Computed values

We ran DFT-r2SCAN on Sr substituting for Ca in CaGa4 [I4/mmm] (1 in 9) and found that its DOS near E_F (about ±0.4 eV) is 0.222 states/eV per atom.
When the Ni_Au defect in beta-Ti3Au [Pm-3n, #223] (25% Ni doping) is calculated with WC, the DOS near E_F (about ±0.4 eV) is 1.186 states/eV per atom.
We ran HISS on Al substituting for B in Ni2B [I4/mcm] (25% Al) (remark: doubtful: the k-mesh, or the interpolation on it, may be too coarse) and found that its DOS near E_F (about ±0.4 eV) is 0.327 states/eV per atom.
When Hf2Ta3VC6 [P3m1, #156] is calculated with DFT-PBEsol, the DOS near E_F (about ±0.4 eV) is 0.304 states/eV per atom.
When W9Sn2Pt16 [C2/m, #12] (intermediate pair) is calculated with DFT-HSE06, the DOS near E_F (about ±0.4 eV) is 0.474 states/eV per atom.
When the In_Sr^{0} defect (18-fold site) in Sr5InAl8 [R-3m, #166] (28-atom supercell) is calculated with DFT-PBEsol, the DOS near E_F (about ±0.4 eV) is 0.463 states/eV per atom.
When the P_Te defect (4-fold site) in PdTe4 [Pmna, #53] (substituted fraction x = 1/32) is calculated with optB88-vdW, the DOS near E_F (about ±0.4 eV) is 0.507 states/eV per atom.
We ran DFT-PBEsol on Ag substituting for Fe in D019 Fe3Ga [P63/mmc] (8.33% Ag) and found that its DOS near E_F (about ±0.4 eV) is 0.745 states/eV per atom, its spin polarisation in the vicinity of the Fermi level is -24.88 %, its cell spin magnetic moment is 23.78 μB and its highest spin moment of any atom is 2.278 μB.
We ran optB88-vdW on La5Pb3Se [P63/mcm, #193] and found that its DOS near E_F (about ±0.4 eV) is 0.741 states/eV per atom.
When the P_S defect (site 1 of 4) in Hf3Zr2S8Te2 [P-3m1, #164] (substituted fraction x = 1/32) is calculated with BEEF-vdW, the DOS near E_F (about ±0.4 eV) is 0.197 states/eV per atom.
We ran r²SCAN+rVV10 on the Sn_In defect in LaZnIn [P63mc, #186] (substituted fraction x = 1/8) and found that its DOS near E_F (about ±0.4 eV) is 0.378 states/eV per atom.
We ran DFT-r2SCAN on ZrSn3S6Te2 [Cm, #8] and found that its DOS near E_F (about ±0.4 eV) is 0.171 states/eV per atom.
We ran DFT-PBEsol on Ba substituting for Sr (site 2 of 2) in Sr3BiO6 [R-3] (8.33% Ba) and found that its DOS near E_F (about ±0.4 eV) is 1.034 states/eV per atom.
When the V_Ba^{0} defect (next to 4 Au and 3 Cu) in Ba2AuCu [Pmc21, #26] (32-atom supercell) is calculated with DFT (LDA), the DOS near E_F (about ±0.4 eV) is 0.625 states/eV per atom.
When TaCoTe2 [P21/c, #14] is calculated with r²SCAN+D3(BJ), the DOS near E_F (about ±0.4 eV) is 0.636 states/eV per atom.
We ran vdW-DF-cx on MgCu9Sn2 [R-3m, #166] and found that its DOS near E_F (about ±0.4 eV) is 0.343 states/eV per atom.